Calculated properties

At the MACE-MPA-0 (machine-learned potential) level, Ag3Co4Si4 [I-43m] shows an atomic volume of 14.7 Å³ per atom.